DFT results

Task: estimate the r2SCAN-D4//ωB97X-D3(BJ) result for the gas-phase ion-pair formation e⁻ + SiMe3(NHSiMe3) → SiMe2(NHSiMe3)⁺ + CH3⁻ + e⁻ (remark: not checked against measurements).
Answer: thermochemical threshold energy at 0 K 9.24 eV

Q: What does B2GP-PLYP-D3(BJ)//ωB97X-D3(BJ) give for the gas-phase DEA channel Ti(SH)₃ + e⁻ → Ti(SH)₂ + SH⁻ (remark: not checked against measurements)?
A: The thermochemical threshold energy at 0 K is 1.26 eV.

Q: What does B2GP-PLYP-D3(BJ)//ωB97X-D3(BJ) give for the Cl⁻ + BCl₂·THF channel in gas-phase DEA to the adduct BCl₃·THF (thf: tetrahydrofuran) (remark: not checked against measurements)?
A: The thermochemical threshold energy at 0 K is 1.44 eV.

Q: What does r2SCAN-D4//ωB97X-D3(BJ) give for the gas-phase ion-pair formation e⁻ + AlCl(NMe2) → AlCl⁻ + NMe2⁺ + e⁻ (remark: not checked against measurements; a ground state's spin is unsure; the ion is taken intact, though it has a lower isomer)?
A: The thermochemical threshold energy at 0 K is 10.31 eV.

Task: estimate the ωB97M-V//ωB97X-D3(BJ) result for the gas-phase dissociative ionization e⁻ + MoOCl(NEtMe) → MoCl(NEtMe) + O⁺ + 2 e⁻ (remark: not checked against measurements; a ground state's spin is unsure).
Answer: thermochemical threshold energy at 0 K 20.24 eV

Q: What does PBE0-D3(BJ)//ωB97X-D3(BJ) give for the gas-phase ion-pair formation e⁻ + PEt → P⁻ + C2H5⁺ + e⁻ (remark: not checked against measurements)?
A: The thermochemical threshold energy at 0 K is 10.05 eV.

Q: What does ωB97M-V//ωB97X-D3(BJ) give for the gas-phase dissociative ionization e⁻ + Mo(NtBu)2Cl2 → Mo(NtBu)Cl2 + NtBu⁺ (rearranged) + 2 e⁻ (remark: not checked against measurements; the double hybrid and the other functionals disagree)?
A: The thermochemical threshold energy at 0 K is 10.19 eV.

Q: What does CCSD(T)//ωB97X-D3(BJ) give for the SnI₃⁻ + F dissociation channel of electron attachment to an isolated SnFI₃ molecule (remark: not checked against measurements)?
A: The thermochemical threshold energy at 0 K is 0.63 eV.

Q: What does B2GP-PLYP-D3(BJ)//ωB97X-D3(BJ) give for the gas-phase dissociative ionization e⁻ + WFCl2 → WCl2⁺ + F + 2 e⁻ (remark: not checked against measurements)?
A: The thermochemical threshold energy at 0 K is 13.67 eV.

Task: estimate the r2SCAN-D4//ωB97X-D3(BJ) result for the dissociative (e,2e) ionization of gas-phase Rh(O₂CH) to Rh⁺ and neutral O₂CH (remark: not checked against measurements; an atom's spin-orbit lowering may be too small).
Answer: thermochemical threshold energy at 0 K 11.20 eV

Task: estimate the PBE0-D3(BJ)//ωB97X-D3(BJ) result for ion-pair production in the gas phase (e + WF₂ → WF⁺ + F⁻ + e) (remark: not checked against measurements; a ground state's spin is unsure).
Answer: thermochemical threshold energy at 0 K 10.88 eV

Q: What does CCSD(T)//ωB97X-D3(BJ) give for the gas-phase dissociative ionization e⁻ + HNC → CN⁺ + H + 2 e⁻ (parent molecule: hydrogen isocyanide)?
A: The thermochemical threshold energy at 0 K is 18.75 eV.

Task: estimate the PBE0-D3(BJ)//ωB97X-D3(BJ) result for the gas-phase dissociative electron attachment e⁻ + AsH2(NHMe) → AsH(NHMe) + H⁻ (remark: not checked against measurements).
Answer: thermochemical threshold energy at 0 K 2.20 eV

Task: estimate the B2GP-PLYP-D3(BJ)//ωB97X-D3(BJ) result for the dissociative (e,2e) reaction of gas-phase SiF₂(OH) leading to neutral SiF(OH) and the F⁺ ion (remark: not checked against measurements).
Answer: thermochemical threshold energy at 0 K 21.89 eV

Task: estimate the B2GP-PLYP-D3(BJ)//ωB97X-D3(BJ) result for the reaction CHFBrI(g) + e⁻ → CHFBr⁺(g) + I(g) + 2e⁻ (remark: this method's mean absolute error is over its lab check's limit).
Answer: thermochemical threshold energy at 0 K 10.34 eV

Q: What does CCSD(T)//ωB97X-D3(BJ) give for the gas-phase dissociative ionization e⁻ + BCl3(PH3) → BCl3 + PH3⁺ + 2 e⁻ (remark: not checked against measurements)?
A: The thermochemical threshold energy at 0 K is 10.03 eV.